hybrid DFT (HSE06) run on thallium lutetium fluoride (TlLuF4) (space group P3121) finished: magnetic moment = 0.00 μB/atom
DFT (r2SCAN) run on nickel zirconium sulfide (NiZr4S8) (space group F-43m) finished: ρ = 4.07 g cm⁻³, E_coh per atom = 5.56 eV per atom, DOS at the Fermi level = 0.305 per eV per atom
r²SCAN+U+rVV10 run on CrVTeBr3 (space group Ima2) finished: magnetic moment = 1.00 μB/atom
r²SCAN+rVV10 run on CsVOF3 (space group P4mm) finished: E_f = -3.10 eV per atom